First-principles data

Task: estimate the r2SCAN+rVV10 result for a lone Ga adatom on bare anatase TiO2(101).
Answer: distance to the nearest O atom (at the easiest hop's saddle) 1.88 Å, height above the clean surface's outermost atom (at the easiest hop's saddle) 1.64 Å, Bader charge (at the easiest hop's saddle) 0.76 e and magnitude of its Hirshfeld spin moment (at the easiest hop's saddle) 0.00 μB